Simulation summary

According to r2SCAN meta-GGA, Ti3Se4 (C2/m) (+4.5% [001]/[010] shear strain) has a mean distance to the nearest neighbour of 2.579 Å, a shortest distance from Ti to its first shell of neighbours of 2.537 Å and a longest distance from Ti to its first shell of neighbours of 2.736 Å.